First-principles data

When Ru-for-Ni substitution at the Σ5 (210)[001] STGB of fluorite NiSi2 (one impurity atom per 1.30 nm²) is calculated with DFT (r2SCAN) (remark: not checked against measurements), the energy change on moving the solute from a substitutional site in bulk NiSi2 to the most stable segregation site is -0.33 eV.